Computed values

fluor-topaz (Al2SiO4F2) was studied in DFT-r2SCAN, where its density equals 3.56 g/cm^3, its energy relative to competing phases equals -46 meV atom⁻¹ and its cohesive energy equals 6.20 eV per atom. In experiments on Al2SiO4F2 (Pnma), the density is 3.56 g/cm³ (topaz).
Within DFT-r2SCAN, RhIrSb (space group Pnma) is found to have a density of 14.09 g/cm^3, an energy relative to competing phases of 236 meV atom⁻¹, a cohesive energy of 5.15 eV per atom and a D(E_F) of 0.57 per eV per atom.